Calculated properties

crystal; system; functional; result
orthorhombic cobalt monophosphide(001) surface; d_slab = 13.7 Å; PBEsol; "mean NN distance 2.176 Å; height difference between the highest and lowest nuclei in the film 12.78 Å; smallest interatomic separation 2.143 Å"
Na2Te (sodium telluride); thin (110)-oriented layer, approximately 8 Å thick, with Ag on the outermost Na sites; PBE; "mean NN distance 2.906 Å; thickness excluding van der Waals radii 5.067 Å; nearest-neighbor distance between a substituted site and the rest of the film 2.892 Å"